DFT results

Crystal  Symmetry  Case  Method  Remark  Result
ZrO2(-111) (monoclinic phase, bare surface)  -  reaction Zr(tfac)3* + Htfac(g) → Zr(tfac)4* + H* (on O) (tfac = trifluoroacetylacetonate) at a top Zr atom (originally bonded to 6 O), 1.33 nm² supercell  r²SCAN+rVV10  not checked against measurements; a state may be metastable; crowded by its periodic images  reaction energy of the ligand's uptake -1.60 eV
Al3Sc (scandium trialuminide)  Pm-3m, no. 221  L12 structure, uniaxial-strain loading normal to (110) (transverse strains zero)  r2SCAN meta-GGA  -  true tensile stress (at 1.2% tensile strain) 2.38 GPa; true tensile stress (at 3% tensile strain) 5.41 GPa; true tensile stress (at 6% tensile strain) 9.04 GPa; true tensile stress (at 9% tensile strain) 11.0 GPa; true tensile stress (at 12% tensile strain) 12.1 GPa; true tensile stress (at 15% tensile strain) 13.2 GPa
TiO2 (titanium dioxide)  I4_1/amd, no. 141  (101) cleavage, anatase-type lattice, both cleavage surfaces ending in O, separated where the atomic layers are 1.18 Å apart  PBEsol on rescaled r²SCAN geometries  not checked against measurements; may depend on the slab's thickness  relaxed work of separation (both faces together, in the 1×1 cell) 1.223 J/m²
monoclinic zirconia  P2_1/c, no. 14  (Sr_Zr–F_i) defect complex, defect charge of -3  r2SCAN meta-GGA  such values missed their lab check  initial-state O 1s binding-energy shift from the perfect crystal (one atom 3.2 Å from the defect's centre) -0.85 eV; initial-state O 1s binding-energy shift from the perfect crystal (one atom 3.4 Å from the defect's centre, the lower in value of 2 sorts there) -0.74 eV; initial-state O 1s binding-energy shift from the perfect crystal (one atom 3.4 Å from the defect's centre, the higher in value of 2 sorts there) -0.50 eV; initial-state O 1s binding-energy shift from the perfect crystal (one atom 3.6 Å from the defect's centre) -0.66 eV; initial-state O 1s binding-energy shift from the perfect crystal (one atom 3.7 Å from the defect's centre) -0.89 eV
Si(100)-(2×1):F with F–Si–Si–F dimers  -  C atom (bonded to 3 H and N; C-N 1.47 Å; one of 2 alike) of intact adsorbed ZrCp(NMe2)3, adsorption density 0.85 nm⁻²  HSE06 ΔSCF on r²SCAN+rVV10 geometries  not checked against measurements; at best metastable, as a reacted form is lower  core-level C 1s binding-energy shift (relative to C bonded to 3 H and N in gaseous ZrCp(NMe2)3) 0.58 eV
Ge atom migration along the coincidence-matched Cu(111)/TiN(111) heterointerface with Ti-terminated TiN  -  4:3 coincidence cell, rotation angle 30°, TiN strained by -2.4% and -2.4%  GGA-PBEsol  the same calculation in r2SCAN missed its lab check; an idealized interface  segregation energy from its most stable site in bulk Cu (negative if bound) -0.54 eV
orthorhombic antipolar HfO2 (space group No. 61, Pbca) containing barium on 6.25% of its cation sites and charge-balancing oxygen vacancies on 3.12% of its O sites  -  epitaxially strained to the (111) plane of the polar phase at +2% biaxial strain, in its own lowest-energy orientation, single Hf30Ba2O62 SQS  r2SCAN meta-GGA  not checked against measurements  shortest edge of the pseudocubic cell 5.052 Å; middle edge of the pseudocubic cell 5.170 Å; longest edge of the pseudocubic cell 5.328 Å
bare (0001)-oriented ruthenium surface  -  ordered monolayer of the sulfonic acid C10H5F17O3S (R-SO3H → RSO3* + ½ H2, R = 1H,1H,2H,2H-perfluorodecyl), coverage 2.27 molecules nm⁻², 1 per surface cell  BEEF-vdW on rev-vdW-DF2 geometries  not checked against measurements  reaction energy per molecule (from the uncoated surface and the gas, negative if favourable) -1.96 eV; work function of the uncoated surface 5.23 eV
Re3 cluster adsorbed on the bare WC(0001) surface with W termination  -  putative global minimum, unreacted with the surface  GGA-PBEsol  the same calculation in r2SCAN+rVV10 missed its lab check  binding energy per atom against isolated adatoms (positive if bound) 0.21 eV; energy to detach one atom as an isolated adatom 0.64 eV; energy per atom relative to the bulk metal 1.50 eV; binding energy per atom against free atoms (positive if bound) 7.28 eV
breaking of the Si-O bond in a cluster model of SiGe, SiH2(GeH3)-OH, on reaction with HF2⁻ in the aqueous phase  -  plus 3 explicit H2O, etchant conc. 1 M, proceeding associatively  ωB97M-V/SMD//B3LYP-D4  this method missed its lab check; no saddle was found, so a constrained structure stands in for it  Gibbs energy of the first transition state relative to the separated reactants (Si-F forms, 25 °C) 52.1 kJ/mol; Gibbs energy of the third transition state relative to the separated reactants (Si-O breaks, 25 °C) 30.4 kJ/mol
bare MgO(100) surface  -  ordered monolayer of the alcohol C10H5F17O (R-OH → RO* + H*, R = 1H,1H,2H,2H-perfluorodecyl, H* on a surface anion), coverage 2.84 molecules nm⁻², 1 per surface cell  BEEF-vdW on rev-vdW-DF2 geometries  this kind of calculation missed its lab check; such changes were mostly too negative; protons moved, so the layer isn't quite the equation's product  change in work function on coating (the step in the vacuum level, with no band bending) 0.11 eV
CH3CH2I(ads) → C2H5(ads) + I(ads) on Mo(110) at a F precoverage of 10.7 nm⁻²  -  supercell area of 1.12 nm²  harmonic transition-state theory on r²SCAN+rVV10//rev-vdW-DF2  the same calculation in rev-vdW-DF2 missed its lab check on clean surfaces' barriers; the layer rearranges into a higher form than its reference, and a lower one may exist; the layer has a lower arrangement that the search missed; further bonds break past the saddle  log10 of the backward rate constant in s⁻¹ (300 °C, per site at unit coverages) -3.6
reaction Hf(N(CH3)2)3(Cp)* + H* → Hf(N(CH3)2)3* + CpH* on Si-terminated HfSi(210) (axes b < c < a)  -  -  harmonic transition-state theory on r²SCAN+rVV10//rev-vdW-DF2  the same calculation in rev-vdW-DF2 missed its lab check on barriers; the path may rise further; only an estimate, as no saddle converged  log10 of the forward rate constant in s⁻¹ (200 °C, per site at unit coverages) 6.2; log10 of the forward rate constant in s⁻¹ (300 °C, per site at unit coverages) 7.3; log10 of the forward rate constant in s⁻¹ (400 °C, per site at unit coverages) 8.0; log10 of the backward rate constant in s⁻¹ (300 °C, per site at unit coverages) 0.4
wurtzite gallium nitride  -  (Zn_Ga–Zn_Ga) defect complex, charge -1, spin 1/2, about Cs symmetry, nucleus: N with 2 Ga at 1.92 to 1.93 Å and 2 Zn at 2.06 to 2.07 Å, with the most spin  r²SCAN on HSE06 geometries  in a test radical the isotropic part was over 25% off the all-electron value  isotropic ¹⁴N hyperfine coupling a 29.4 MHz; axial ¹⁴N hyperfine coupling b (A∥ = a + 2b) 21.6 MHz
SiC (silicon carbide)  P6_3mc, no. 186  primary Si recoil, 4H polytype, on one of the polytype's inequivalent sites, bonded to 4 C, 192-atom cell at 0 K  r²SCAN molecular dynamics  not checked against measurements  mean threshold displacement energy (for any lasting damage, over 6 random directions) 49.8 eV; lowest threshold displacement energy (for any lasting damage, of 12 directions tried) 19.7 eV; mean threshold displacement energy (for a Frenkel pair, not necessarily of the struck atom, over 6 random directions) 51.1 eV; lowest threshold displacement energy (for a Frenkel pair, not necessarily of the struck atom, of 12 directions tried) 19.7 eV
hydroxyl-covered hexagonal La2O3(0001) bearing 10.0 OH groups per square nanometer  -  Al atom (in C3H7AlO; bonded to O, and to 3 O of the surface) of the adsorbed product of the step O-H* + O-AlMe(OiPr)* → (O)2Al(OiPr)* + CH4 (earlier: AlMe2(OiPr) monomer binds at O-H and loses Me as CH4), adsorption density 0.83 nm⁻²  r²SCAN+rVV10  one of several forms of this termination; the surface is metastable, as it has a lower form; the product may have lower forms  bond length Al-O 1.74 Å; shortest bond length Al-O (to the surface) 1.75 Å; longest bond length Al-O (to the surface) 1.77 Å; height above the adsorbate-free surface's top heavy atom 0.6 Å
single Mg adatom at a type-A step edge (square microfacet) of Rh(111)  -  -  transition-state theory on r²SCAN+rVV10 with PBEsol's prefactor  this method missed its lab check on barriers; the slab's magnetism may be an artefact  rate per path of descending the step by a hop (25 °C) 56000 s⁻¹; rate per path of descending the step by a hop (100 °C) 1.9e+06 s⁻¹; rate per path of descending the step by a hop (250 °C) 1e+08 s⁻¹; rate per path of descending the step by a hop (400 °C) 9.3e+08 s⁻¹
perovskite (PbTiO3)_8 containing 4 substitutional Zr at Ti positions  -  one SQS, relaxed to zero stress, SG Cc, axes pseudocubic with a ≤ b ≤ c, single-domain state at 0 K, constant-strain  r²SCAN+rVV10 with PBEsol's Born charges and ε∞  this method missed its lab check; a very soft mode makes the permittivity uncertain along one axis; the cell is polar, so this may be a frozen ferroelectric's response  mean static permittivity 121; static permittivity along a 204; static permittivity along b 79.4; static permittivity along c 79.4
[Cr(C10H12N2O8)]⁻ anion in water  -  distorted octahedral, quartet, ligand bound by 2 amine N and 4 carboxyl O; ligand, in any protonation state: ethylenediaminetetraacetate  ωB97M-V/SMD//B3LYP-D4 with no outer waters  -  Wiberg bond order from Cr to the ligand's carboxyl O 0.39; Wiberg bond order from Cr to the ligand's amine N 0.35
MoP (molybdenum phosphide)  P-6m2, no. 187  free-standing (0001) nanofilm (thickness 3.02 nm), conduction along [11-20] at 300 K, ordered array of 5.5 nitrogen adatoms per nm² on the upper face of 19 atomic layers ending in molybdenum on both sides  r2SCAN meta-GGA  not checked against measurements  ballistic conductance per width 19.7 G₀/nm; ballistic conductance per cross-sectional area 0.507 ×10¹⁵ S/m²; ratio to the bulk's ballistic conductance per area 0.845; ratio to the bulk's conductivity (at the same constant relaxation time) 0.565; ratio to the clean film's ballistic conductance (along the same crystal direction) 0.887
(101)-oriented alpha-cristobalite SiO2 with 4.9 Q3 Si-OH surface sites per nm²  -  band of the antisymmetric Si-O stretch of O bonded to two Si (one mode per cell) at the reacting site after the step O-SiMe3* + SiCl4 → O-SiCl3* + SiMe3Cl (earlier: SiMe3(NMe2) binds at O-H and loses NMe2 as HNMe2), 1.6 nm² surface cell  GGA-PBEsol  not checked against measurements; the product may have lower forms; rough, from few k-points  infrared intensity (per cell, summed over both in-plane directions) 19 km/mol
monoclinic gallium oxide  -  (Si_Ga–Zn_Ga) defect complex, ground-state configuration in each charge state  r2SCAN meta-GGA  the supercell may bias an open shell's anisotropy; not checked against measurements  slope of the formation energy with tensile biaxial strain in the (001) plane (charge +1, Fermi level at the valence band top) -18 meV/%; slope of the formation energy with tensile strain under uniaxial stress along [100] (charge +1, Fermi level at the valence band top) -24 meV/%
O vacancy with added NH near the interface of amorphous HfO2 on amorphous In2O3  -  at a depth of 2.4 Å in amorphous In2O3 from interface 1  r2SCAN meta-GGA  one site in one model; the passivant doesn't stay bonded at the defect; the defect moves or rebonds away from this site; this method missed its lab check  O-H bond length (charge state +6) 0.980 Å; harmonic O-H stretch wavenumber (charge state +6) 3465 cm-1; anharmonic O-H stretch wavenumber (charge state +6) 3216 cm-1; harmonic O-D stretch wavenumber (charge state +6) 2522 cm-1; anharmonic O-D stretch wavenumber (charge state +6) 2391 cm-1
polar orthorhombic (Pca21) HfO2 with Sc on 12.5% of the cation sites and Mo on 6.25% of the cation sites  -  stress-free, one quasi-random Hf26Sc4Mo2O64 cell, single domain, axis 1 the long one and 3 along the polarization as counted from fluorite  HSE06 hybrid DFT  not checked against measurements  elastic constant C11 276 GPa; elastic constant C22 371 GPa; elastic constant C33 379 GPa; elastic constant C23 111 GPa; elastic constant C13 64 GPa; elastic constant C12 97 GPa